Calculated properties

crystal; symmetry; theory; remark; result
Sc3GaAl2N6; P-3m1; GGA-PBEsol; -; "orientationally averaged effective hole mass (harmonic average) 0.650 m_0; G_VRH 140.0 GPa; VRH Young's modulus 348.8 GPa; elastic stiffness constant C11 459.4 GPa; elastic stiffness constant C12 131.3 GPa"
In2PbI3Cl3; P1; TASK; doubtful; orientationally averaged effective hole mass (harmonic average) 1.813 m_0
orthorhombic AsBi₂Na₃Sr₃Zn₃; Imm2, No. 44; optPBE-vdW; doubtful: the gap is so narrow that the bands may be inverted; orientationally averaged effective hole mass (harmonic average) 0.354 m_0
tetragonal At₄Cl₃FSr₄; I4̄2m, No. 121; rVV10; doubtful; orientationally averaged effective hole mass (harmonic average) 0.777 m_0
cubic GaH₄Na; F4̄3m, No. 216; GAM; -; orientationally averaged effective hole mass (harmonic average) 0.932 m_0
monoclinic Br₄Cs₂Pb; C2/m, No. 12; GGA-PBEsol; doubtful; orientationally averaged effective hole mass (harmonic average) 1.824 m_0
YCd2BiO6; R3; r2SCAN+rVV10; -; orientationally averaged effective hole mass (harmonic average) 3.489 m_0
tetragonal Au₂BeS₄Si; I4̄, No. 82; GGA-PBEsol; -; "orientationally averaged effective hole mass (harmonic average) 0.607 m_0; highest phonon frequency at q = 0 for the cell used in the calculation 517.3 cm-1"
tetragonal Ag₂S₂Sr; I4₁/amd, No. 141; M11-L; doubtful; orientationally averaged effective hole mass (harmonic average) 0.708 m_0
tetragonal Ag₂GeHgS₄; I4̄2m, No. 121; HSE; -; orientationally averaged effective hole mass (harmonic average) 0.370 m_0
monoclinic CsLi₂RbSe₄Sn; P2, No. 3; r²SCAN; -; orientationally averaged effective hole mass (harmonic average) 1.260 m_0
orthorhombic Al₂Na₂PoTe₃; Fmm2, No. 42; GGA-PBEsol; doubtful; orientationally averaged effective hole mass (harmonic average) 0.438 m_0